{"compound": "(001) Ta₃Ge₅Si surface", "space_group": "C2", "system": "6.8-Å-thick slab", "method": "r²SCAN", "WF [eV]": 4.41}
{"compound": "Sn2S3Se", "space_group": "Cm", "method": "r2SCAN+rVV10", "remark": "doubtful", "reciprocal of the direction-averaged inverse hole effective mass [m0]": 0.600}
{"compound": "Al8AsP3Sb4", "space_group": "R3m", "method": "MACE-MPA-0 (machine-learned potential)", "Hill-averaged shear modulus G_H [GPa]": 29.06, "aggregate Young's modulus Y (VRH) [GPa]": 76.10, "C11 [GPa]": 110.2, "C12 [GPa]": 45.36, "C13 [GPa]": 41.34, "C33 [GPa]": 122.0}
{"compound": "CaCO", "space_group": "I4mm", "system": "(100) surface, 7.2 Å film", "method": "GGA-PBEsol", "electronic density of states near the Fermi level (within about 0.2 eV) [states/eV per atom]": 0.398}
{"compound": "CoNiSi₂", "space_group": "P2₁", "method": "PET-OMat-S (machine-learned potential)", "volume per atom [Å3/atom]": 11.1}
{"compound": "CaF2", "space_group": "Fm-3m", "system": "(111) surface, 15.7 Å film", "method": "HSE", "electron affinity [eV]": 1.08}
{"compound": "(010) Zr₂Ti₂NbN₅ surface", "space_group": "Immm", "system": "4.4-Å-thick slab", "method": "r²SCAN", "remark": "doubtful: it includes the strain energy of another functional's geometry", "γ_surf [J m⁻²]": 1.39}
{"compound": "(112̄0) 9R-ZnS surface", "space_group": "R3m", "system": "3.7-Å-thick slab", "method": "HSE06+D3(BJ)", "electron affinity [eV]": 2.59, "experiment": "ZnS (phase not stated): electron affinity 3.9 eV (300 K)"}
{"compound": "Sn2Si3GeN8", "space_group": "Pm", "system": "neutral Sn interstitial, 28-atom cell, from the pure elements", "method": "AM05", "remark": "doubtful: it includes the strain energy of another functional's geometry", "formation enthalpy [eV]": 2.86}
{"compound": "(101̄0) 2H-AlP surface", "system": "10.0-Å-thick slab", "method": "AM05", "ionization potential [eV]": 5.48}
{"compound": "(112̄0) Li₂TaNbO₆ surface", "space_group": "R3̄", "system": "10.3-Å-thick slab", "method": "vdW-DF-C09", "ionization potential [eV]": 6.95}
{"compound": "AgSnSe₂", "space_group": "R3̄m", "system": "In on the Sn site (InSn), substituted fraction x = 1/7", "method": "GGA-PBE", "energy of substitution [eV]": -0.18}